HSE06 on r2SCAN+rVV10 geometries run on polar o-phase (Pca21) HfO2 (110) film with 3 layers of metal ions and vacuum on both sides, polar axis along c, clean surfaces (remark: not checked against measurements) finished: energy of the parent bulk crystal relative to the bulk monoclinic (P21/c) phase = 72.4 meV per cation
HSE06 on r2SCAN+rVV10 geometries run on T-phase (P42/nmc) ZrO2 (100) film with 8 layers of metal ions and vacuum on both sides, O exchanged for NH on both surfaces at 1 per 37 Å² each, indexed to lattice parameters 3.6, 3.6 and 5.2 Å (remark: not checked against measurements) finished: energy of the parent bulk crystal relative to the bulk monoclinic (P21/c) phase = 95.3 meV per cation